Computed values

| Crystal | Symmetry | System | Theory | Paramagnet's gap by DMFT [eV] | Mass enhancement by DMFT | Electronic heat capacity coefficient γ by DMFT, per formula unit [mJ/(mol K²)] | Paramagnet's largest lasting local moment along one axis by DMFT [μB] | Largest instantaneous local moment along one axis by DMFT [μB] |
|---|---|---|---|---|---|---|---|---|
| TiCl3 | Pm-3m | double counting: following, kelvin: 600 | PBEsol+DMFT at 600 K, paramagnetic | 0.0 | 2.5 | 18.2 | 0.7 | 1.44 |